First-principles data

zinc monoxide (ZnO) by hybrid DFT (HSE06) → on-site spring constant k$_{min}$ of zinc in the most compliant direction 10.6 eV/Å², Zn self-force constant in the principal direction of intermediate stiffness 11.4 eV/Å², on-site spring constant k$_{max}$ of zinc in the direction of greatest stiffness 11.4 eV/Å²
zinc-blende GaSb (F-43m), Zn on Ga's site, charge -1 by hybrid DFT (HSE06) → Zn self-force constant (same in all directions) 6.3 eV/Å²